According to OFR2, TaTiGe₂Si₂ (C2) has a DOS within ~0.2 eV of E_F of 0.306 states/eV per atom. At the MACE-MPA-0 (machine-learned potential) level, Pb4Ge3Si3 (Imm2) shows a minimum optical phonon frequency ω_min at the Γ point (imaginary modes negative) of 19.46 1/cm. According to GGA-PBEsol, Mo₈SiGe₃ (P422) has an E_form of -0.09 eV/atom. At the r²SCAN level, In2AlBAs4 (Amm2) shows a lattice parameter a of 3.990 Å, a b-axis lattice constant of 7.975 Å, a unit-cell edge length c of 11.57 Å, a mass density of 5.117 g/cm^3, an average nearest-neighbor distance ⟨d_NN⟩ of 2.332 Å and a shortest B nearest-neighbour distance of 2.149 Å. According to AM05, Ba₂Mg₃Ge (R3̄m) has a DOS within ~0.2 eV of E_F of 0.712 states/eV per atom. At the PET-OMAD-S (machine-learned potential) level, Al₂B₆N₅P₃ (P3m1) (remark: without LO-TO splitting) shows a highest-frequency Γ mode without LO–TO splitting of 1061 1/cm. According to GGA-PBEsol, MgScTi (P3m1) has a calculated bandgap energy of 0.00 eV. According to evGW0@r2SCAN, CsCd4As3 (P4/mmm) has a calculated lowest direct bandgap of 0.661 eV.